Calculated properties

We ran r2SCAN+U on La2Cu(SeO3)4 (P21/c) and found that its field gradient Vzz (La) is 8.92 ×10²¹ V/m², its field gradient's asymmetry (La) is 0.32, its quadrupole coupling size (La) is 44.4 MHz, its highest NQR line (La) is 9.42 MHz, its field gradient Vzz (Cu) is -8.54 ×10²¹ V/m² and its field gradient's asymmetry (Cu) is 0.12.
When Na15Pb4 (I-43d) is calculated with r2SCAN, the nearest neighbours (Na–Pb) is 3.23 Å and the nearest neighbours (Na–Na) is 3.33 Å.